DFT results

Si2N2O, Si knock-on, sinoite-type, a > b > c, 3 N + 1 O coordinated site, 200 atoms, T = 0 K, recoil ~3° off a bond line and tilted toward that bonded atom, 3° off the closest bond, 97° to the c axis, passing 0.1 Å from the O atom 1.6 Å ahead, one run with a 32.6 eV recoil by r²SCAN molecular dynamics -> recoil atom displacement after 37.39 fs 0.47 Å, recoil atom displacement after 56.9 fs 0.09 Å, recoil atom displacement after 82 fs 0.45 Å, recoil atom displacement after 123.86 fs 1.00 Å, recoil atom displacement after 184.96 fs 0.67 Å, recoil atom displacement after 276.7 fs 0.35 Å